Q: What does r2SCAN meta-GGA give for Y2Ag5F12 (No. 12)?
A: The electric field gradient Vzz at Y is 11.0 ×10²¹ V/m² and the quadrupole asymmetry parameter for yttrium is 0.10.

Task: estimate the r2SCAN meta-GGA result for HfZrO4 (No. 115).
Answer: electric field gradient Vzz at Hf 16.2 ×10²¹ V/m², quadrupole asymmetry parameter for hafnium 0.00, modulus of the hafnium nuclear quadrupole coupling e²Qq/h 1316 MHz, highest-frequency Hf NQR line 282 MHz, electric field gradient Vzz at Zr 5.67 ×10²¹ V/m² and quadrupole asymmetry parameter for zirconium 0.00